PET-OMAD-S (machine-learned potential) gives W<sub>2</sub>MoSi<sub>6</sub> (space group C222, no. 21) (uniaxial strain ∥ [100]: +0.75%) a volume per atom of 13 Å³/atom.

PET-OMat-S (machine-learned potential) gives GaAl<sub>4</sub>BN<sub>6</sub> (space group Cm, no. 8) (under 9 GPa) a volume per atom of 10 Å³/atom.